triclinic Au2InAsS4 [P1] / GW (G₀W₀@PBE) / theoretical direct gap Eg,dir: 2.020 eV
cubic lithium cesium sulfate [F-43m] / DFT (r2SCAN) / lowest ω_opt(Γ) (< 0 if imaginary): 66.63 1/cm / ε∞ (isotropic average): 2.266 / n∞ (orientational average): 1.505 / Δn (ne − no): 0.000